Calculated properties

formula	symmetry	system	method	remark	result
α-cristobalite SiO2(101) with 4.9 single silanols per nm²	-	O atom (bonded to C and Al) of intact adsorbed Al(OMe)3, coverage 0.61 per nm²	HSE06 ΔSCF on r2SCAN+rVV10 geometries	not checked against measurements	core-level O 1s binding-energy shift (relative to O bonded to C and Al in gaseous Al(OMe)3) -0.81 eV
interstitial O in amorphous In-Ga-Zn oxide (In:Ga:Zn = 4:1:1)	-	at a site where it rests at charge 0 as a peroxide ion, with O bonded to In at 2.12 Å, Ga at 2.18 Å, and O bonded to Zn at 1.97 Å, In at 2.12 Å	r²SCAN	a learned potential made the glass; not checked against measurements, and a related check on crystals missed; the RPA puts such levels lower in energy; one site in one model; includes a lasting rearrangement of the glass	transition level ε(0/2-) measured down from the CBM 0.95 eV
gas-phase reaction Zn(C2H5)F → Zn(C2H5) + F	-	-	rev-vdW-DF2//PBE0-D3(BJ)	not checked against measurements	ΔH_rxn at 298 K 541.5 kJ/mol
amorphous In-Ga-Zn-O (In:Ga:Zn = 1:3:2)	-	Ga atom (with a share of the trapped electrons; neighbours O at 1.92, 1.93 and 1.99 Å; nearest metal Zn at 2.52 Å; 1.44 Å from the defect) at an O vacancy (charge 0; the missing O was bonded to 1 In, 1 Ga and 1 Zn; nearest metals Ga at 1.4 Å, Zn at 1.6 Å, In at 2.4 Å, Ga at 3.1 Å and In at 3.4 Å)	HSE06 ΔSCF on r2SCAN geometries	not checked against measurements; a learned potential made the glass	Ga 2p BE shift vs. mean Ga BE of the defect-free film -0.23 eV
bare (010) surface of NiSi (space group Pnma, b < a and b < c)	-	C atom (bonded to H and 2 C, and to Si of the surface; one of 2 alike) of intact adsorbed NiCp2, at a coverage of 0.89/nm²	r2SCAN ΔSCF on r2SCAN+rVV10 geometries	not checked against measurements; the thin slab distorts; the surface is metastable, as it has a lower form; partly dissociated, with a bond stretched by over 18%	ΔBE(C 1s) vs. C bonded to 4 H in gas-phase CH4, after adding the work function Φ of the adsorbate-free surface -2.19 eV; initial-state C 1s binding energy shift (vs. C bound to 4 H in gaseous CH4, work function of the adsorbate-free surface added) 1.66 eV; core-hole relaxation component of the carbon 1s binding energy shift relative to C bonded to 4 H in an isolated CH4 molecule, vacuum-aligned by adding the work function of the adsorbate-free slab -3.85 eV
CuAu-I Ga0.5Al0.5As	-	Zn_{Al} center, ordered phase of the alloy	DD-RSH-CAM	-	r_min(Zn–As), charge state q = 0 2.45 angstrom; off-center displacement of Zn (charge state 0) 0.02 angstrom; r_min(Zn–As), charge state q = -1 2.46 angstrom; off-center displacement of Zn (charge state -1) 0.01 angstrom
Mo_5 on clean NiAl(110)	-	lowest-lying isomer found, unreacted with the support	r2SCAN+rVV10	this method missed its lab check; rests on an intact structure that is metastable against reacting with the surface	energy required to break up into separate 3- and 2-atom clusters on the surface 1.49 eV
5-layer stack of BN in Ab Ba Cb Ba Ab stacking	-	site order: bottom to top, uppercase = anion	optB86b-vdW	not checked against measurements	VBM energy with the top-side vacuum level set to zero -5.913 eV; vacuum-aligned CBM (top-side vacuum reference) -1.723 eV
Ge	-	Li_{Ge} center, q = -3, Li displaced from the lattice site on relaxation, similar to a vacancy–interstitial complex, without phonon–carrier scattering	HSE06 (partly with r2SCAN force constants) + T-matrix and Boltzmann transport	the same calculation in r2SCAN missed its lab check on dopants that give free carriers; rough, as it's largely extrapolated to long waves; rough, as its electronic state depends on the k-points; rough, as an atom is too loosely held to be harmonic	lattice thermal conductivity (LTC) with 1 × 10^21 defects/cm^3 at room temperature 7.76 W/m-K
Mo3Si film grown by thermal ALD from sequential MoF6 and SiH3CH3 exposures, in that order, on Si-terminated Mo3Si(110)	-	doses: 10 Pa for 2 s then 100 Pa for 10 s, with 5 s purges	a mean-field microkinetic model on RPBE//rev-vdW-DF2 (worse than guessing on published processes)	this model missed its lab check; saturation is unsure, as dense layers rebuild the surface; no growth of Mo3Si, with solid C favoured; that may be false, as this functional puts deposition too far uphill; not yet steady	net Mo loading per cycle at T = 100 °C 0.00 atoms/nm²; net Si loading per cycle at T = 100 °C 0.018 atoms/nm²; net Mo loading per cycle at T = 200 °C 0.00 atoms/nm²; net Si loading per cycle at T = 200 °C 0.00 atoms/nm²
H interstitial defect in the vicinity of the orthorhombic Hf0.5Zr0.5O2(100)/a-SiO2 interface	-	4.0 Å into the orthorhombic Hf0.5Zr0.5O2 from interface 2, bonded to 1 O at charge +1, bonded to 2 Hf + 1 Zr at charge -1, Fermi level at the VBM of orthorhombic Hf0.5Zr0.5O2, against H2 molecules	r²SCAN	one site in one model; the H stays a proton, with its electrons on the stack's own atoms; not checked against measurements	ΔEf, charge state 0 2.24 eV
(Ca, Ta)-codoped w-AlN with Ca on 8.33% and Ta on 4.17% of cation sites	-	cell relaxed to zero stress, single Al42Ca4Ta2N48 SQS, all units switched together via the layered hexagonal phase	r2SCAN+rVV10	this method missed its lab check; real films switch at far lower fields	theoretical intrinsic coercivity from the steepest slope of the polarization-reversal path, forward 24.7 MV/cm; intrinsic coercive field from the maximum slope of the switching path, backward 25.0 MV/cm
amorphous Ta2O5 with 4.7 OH per nm²	-	reaction [C2H3O2]* + MoCl5 → Cl* + [C2H3O2]MoCl4* at a full inhibitor layer of acetic acid (bound by AcOH + OH* → C2H3O2* + H2O; 3.9 per nm²), less one molecule per cell,, 1.27 nm² cell	rev-vdW-DF2//r2SCAN+rVV10	not checked against measurements; a higher saddle may lie on the way; an unconfirmed saddle; one patch of a glass that a learned potential made; other bonds change too; the slab has a lower form	apparent activation energy relative to the separated reactants -0.92 eV; energy barrier with respect to the adsorbed state 0.49 eV
wurtzite AlN with Ga on 12.5% of the cation sites and Lu on 12.5% of the cation sites	-	stress-free, one quasi-random Al36Ga6Lu6N48 cell	r²SCAN	the same calculation in r2SCAN+rVV10 missed its lab check	kt^2 7.7 %
amorphous InGaZnO4 of low density (5.53 g/cm³)	-	O atom (bonded to 1 In and 2 Ga at 1.83 to 2.25 Å), defect-free, quenched sample 5	LAK on r2SCAN geometries	such values missed their lab check; a learned potential made the glass	C_Q (e²qQ/h) of ¹⁷O 4.60 MHz
GeH2F-GeH3 + CH3COOOH reaction (aqueous Ge-Ge oxidation, cluster model of Ge)	-	explicit solvation by 3 extra waters, 1 molar etchant, oxidation in more than one elementary step	ωB97M-V/SMD//B3LYP-D4	this method missed its lab check; probably too high, as this functional overestimates saddles with a long O-O bond; ωB97M-V's barriers for Ge and SiGe are far above those from measured etch rates	gas-phase electronic contribution to the activation free energy at 25 °C 103.2 kJ/mol; continuum solvation contribution to ΔG‡ at 25 °C -27.4 kJ/mol; zero-point energy contribution to the Gibbs free energy of activation at 25 °C -2.1 kJ/mol; thermal contribution to the activation enthalpy (excluding zero-point energy) at 25 °C -0.1 kJ/mol; ΔG‡ − ΔH‡ at 25 °C (entropic term, −TΔS‡) 53.9 kJ/mol
a free-standing (100) film of 12 cation layers cut from tetragonal (P42/nmc) HfO2	-	indexed on a 3.6 × 3.6 × 5.2 Å cell, bare	LDA on r2SCAN+rVV10 geometries	not checked against measurements; it may have no barrier to the lower form; only metastable	specific surface energy (mean of both faces) 1.74 J m-2; E − E(bulk monoclinic P21/c) 446.5 meV per cation; absolute vacuum-level difference between the two surfaces 0.90 eV
AlH3I adsorbed on Cu(111)	-	-	r2SCAN+rVV10//rev-vdW-DF2	the same calculation in rev-vdW-DF2 missed its lab check; a bond is so stretched that an adsorbate may be little more than its pieces; some starts fell apart, so it may be short-lived	formation energy with Al(s), HI(g) and H2(g) as reference states -2.56 eV
sinoite (Si2N2O)	-	O_{N} center, charge -2, spin 1/2, about C1 symmetry, nucleus: O with 2 Si at 1.61 to 1.71 Å, 3.65 Å from the atom with the most spin	PBEsol on HSE06 geometries	this charge is never the stable one	¹⁷O A_iso -50.6 MHz; electron–nuclear dipolar coupling constant T for ¹⁷O (A∥ = A_iso + 2T) -2.43 MHz; ¹⁷O quadrupolar coupling constant CQ -5.64 MHz; N↑ − N↓ in the atom's Voronoi cell 0.023 electrons
HfO2 with the monoclinic P21/c structure, La acceptors on 12.5% of the cation sublattice, O-site vacancies (3.12%) providing charge compensation	-	lattice-matched to the polar phase's (001) plane under 0% biaxial strain, own minimum-energy orientation, cation disorder from a single Hf28La4O62 SQS	r2SCAN+rVV10	-	cell volume per cation 35.41 Å^3; σin-plane, mean (+ tensile, − compressive) -1.3 GPa
L12 TiRh3	-	-	HSE06	not checked against measurements	areal ballistic conductance for transport normal to the (001) plane 0.935 ×10¹⁵ S/m²; areal ballistic conductance for transport normal to the (110) plane 0.943 ×10¹⁵ S/m²; areal ballistic conductance for transport normal to the (111) plane 0.980 ×10¹⁵ S/m²; orientation-averaged ballistic conductance per unit area 0.956 ×10¹⁵ S/m²
gaseous SiH2(OSiH3)	-	name: dihydrido(siloxo)silicon	ωB97M-V without VV10//ωB97X-D3(BJ)	-	μ 0.38 D
Sn_2 cluster on Ru(0001) with a 1/4 ML (2×2) O overlayer in hcp hollow sites	-	minimum-energy surface-parallel geometry	r2SCAN+rVV10	the slab's magnetism may be an artefact	shortest Sn-Sn distance in the cluster 3.09 angstrom; nearest-neighbor distance to a surface Ru atom 2.68 angstrom; net Bader charge of the cluster 0.95 e; net spin magnetisation of the cluster by Hirshfeld partitioning 0.0 μ_B; E_adh, frozen free-cluster reference (positive = bound) 6.20 eV
fluorite CoSi2 Σ11 (113)[1-10] STGB containing Al substituted for Si	-	number of solute atoms per unit GB area = 2.13 nm⁻²	r2SCAN + Landauer transport	this method missed its lab check on pure metals' clean boundaries; may not be converged	change in specific resistance relative to the clean grain boundary -0.44 fΩ m²; AR 1.55 fΩ m²; average electron reflection coefficient 55.4 %; areal Landauer conductance 0.3578 ×10¹⁵ S/m²
N1 Ti1	Fm-3m, cubic	freestanding 0.42 nm thick membrane with (100) surface orientation, made, number of atomic layers: 2, T: 300 K, transport axis: [001]	r²SCAN	not checked against measurements	ballistic electrical conductance per unit width with a rigid -0.2 eV shift of the Fermi level 6.47 G₀/nm; ballistic electrical conductance per unit width with a rigid -0.1 eV shift of the Fermi level 6.18 G₀/nm; ballistic electrical conductance per unit width with a rigid +0.1 eV shift of the Fermi level 8.34 G₀/nm; ballistic electrical conductance per unit width with a rigid +0.2 eV shift of the Fermi level 9.18 G₀/nm
Si2 W1(102) slab	I4/mmm, tetragonal	outer planes as cut: Si/Si/W/Si at depths of 0.0/0.4/0.8/1.2 Å, axes: 3.2 × 3.2 × 7.9 Å	rev-vdW-DF2	not checked against measurements	specific surface energy (at mid-range chemical potentials) 2.64 J m-2; specific surface energy (Si-poor limit) 2.75 J m-2; specific surface energy (Si-rich limit) 2.53 J m-2
(Mg, Hf)-codoped w-Al0.67Sc0.33N with Mg on 4.17% and Hf on 4.17% of cation sites	-	zero stress, one Al28Sc16Hf2Mg2N48 special quasirandom structure (SQS)	HSE06	this method missed its lab check	calculated bandgap energy (counting any defect levels) 4.28 eV
amorphous In-Zn oxide (In:Zn = 1:1)	-	O atom (bonded to 3 In and 1 Zn at 1.91 to 2.20 Å), defect-free, quenched sample 3	r2SCAN with semicore states	such values missed their lab check; a learned potential made the glass	C_Q (e²qQ/h) of ¹⁷O -1.44 MHz
clean Si(001)-2×1	-	reaction GeH4(g) → GeH3* + H* (dissociative adsorption; GeH3 goes to the P atom and H to the Si atom) at the two atoms of one dimer (bare Si and bare P), 2.36 nm² cell	r2SCAN+rVV10	-	zero-point energy correction to the activation energy from the adsorbed state -0.02 eV; ΔE_ZPE of the TS with respect to the separated reactants 0.00 eV; ZPE contribution to the adsorption energy of the precursor state before reaction 0.02 eV; ZPE correction to the reaction energy, separated reactants → product 0.06 eV
the aqueous cleavage of the Al-O bond of Al(OH)2(H2O)-OAl(OH)2(H2O) (a cluster model of Al2O3) by oxalic acid	-	3 further explicit waters, etchant at 1 mol/L, a path on which the metal first binds the new group	LC-ωPBE-D3(BJ)/SMD//B3LYP-D4	this method missed its lab check; no saddle was found, so a constrained structure stands in for it; includes the metal's uptake of water; the metal may hold too few waters; forms with a further bridge, which can be much lower, were left out	Gibbs energy at 25 °C of the second transition state, where the aluminum–oxygen bond forms, referenced to infinitely separated reactants -18.2 kJ/mol
gaseous In(O2CH)2	-	name: bis(formato)indium	ωB97M-V//ωB97X-D3(BJ)	-	E(cation, optimized) − E(cation, neutral geometry) -1.24 eV; E(anion//anion) − E(anion//neutral) -0.76 eV
clean AlN(10-10) surface	-	recoil ejection of N from the surface, kick 25° from the outward normal at a random open azimuth to the N atom, which has 3 N-Al bonds to the surface and is outermost, 0.93 nm² cell at 0 K, one trajectory after a recoil of 10.47 eV	r2SCAN molecular dynamics	-	backward pull on the N atom 5.4 fs into the trajectory 4.55 eV/Å; backward pull on the N atom 10.84 fs into the trajectory 5.89 eV/Å; backward pull on the N atom 18.17 fs into the trajectory 1.84 eV/Å; backward pull on the N atom 27.54 fs into the trajectory 1.40 eV/Å; backward pull on the N atom 38.91 fs into the trajectory 0.74 eV/Å; backward pull on the N atom 54.6 fs into the trajectory 0.31 eV/Å